Simulation summary

Formula	Space group	Case	Method	Remark	Result
NbW2TiC4	Pmm2, No. 25	-	GGA-PBE	-	density of states N(E) averaged over approximately E_F ± 0.2 eV 0.678 states/eV per atom
AlCuZrHf	F-43m, No. 216	-	GGA-PBE	-	density of states N(E) averaged over approximately E_F ± 0.2 eV 1.679 states/eV per atom; mean Fermi velocity ⟨v_F⟩ 2.273 10⁵ m/s
HfWS2Te2	P-6m2, No. 187	-1% (0001) biaxial strain	vdW-DF-C09	-	density of states N(E) averaged over approximately E_F ± 0.2 eV 0.485 states/eV per atom
NbZrSr2O6	P4/mmm, No. 123	-	rSCAN	-	density of states N(E) averaged over approximately E_F ± 0.2 eV 0.226 states/eV per atom
Pb3GeSn2	P3m1, No. 156	P = 6 GPa	GGA-PBE	-	density of states N(E) averaged over approximately E_F ± 0.2 eV 0.162 states/eV per atom
Ni2RuSi6	P-3m1, No. 164	-	DFT-LDA	-	density of states N(E) averaged over approximately E_F ± 0.2 eV 0.243 states/eV per atom
ReSnSe4	P-6m2, No. 187	+1.6% (0001) biaxial strain	rev-vdW-DF2	-	density of states N(E) averaged over approximately E_F ± 0.2 eV 0.501 states/eV per atom; energy relative to the unstrained structure 5.123 meV atom⁻¹; half-trace of the in-plane stress tensor (compression negative) 2.391 GPa
Si4GeC3	P-43m, No. 215	+2% [111] uniaxial strain	r²SCAN	doubtful	density of states N(E) averaged over approximately E_F ± 0.2 eV 0.082 states/eV per atom